Simulation summary

PBE+D3(BJ) run on SrHCl (strontium hydride chloride) (P4/nmm) finished: lowest optical phonon at the zone centre (negative if imaginary) = 100.2 cm⁻¹, mean electronic relative permittivity = 3.584, long-wavelength refractive index (mean over directions) = 1.893, birefringence (extraordinary less ordinary index) = -0.002
PBE run on CaCr₂PAs (P3m1), at 4 gigapascals finished: lattice constant a = 3.856 Å, lattice constant c = 6.992 Å, density = 4.609 g/cm³, mean distance to the nearest neighbour = 2.465 Å, mean distance from the Cr site to its first shell of neighbours = 2.482 Å
PBEsol run on B2 CoGa finished: density of states within about 0.2 eV of the Fermi level = 0.599 states/eV per atom, mean Fermi velocity = 2.756 10⁵ m/s
PBEsol run on Ga₂Al₃N₄As (R3m) (remark: doubtful: it includes the strain energy of another functional's geometry) finished: formation energy = -0.8 eV/atom
WC run on Nb₃CN₂ (Pmmn) finished: computed band gap = 0.0 eV
HSE06@PBE run on Sr₂InNbO₆ (Fm-3m) finished: computed smallest direct gap = 5.707 eV
PBE run on Si4CGe3 (Pm), +3.6% uniaxial strain along [001], other dimensions held finished: energy relative to the unstrained cell = 15.32 meV/atom, uniaxial stress, positive in tension = 7.076 GPa
PBE run on MgMn₆Sn₆ (P6/mmm), ferromagnetic (0001) planes stacked antiferromagnetically finished: volume = 18 Å³/atom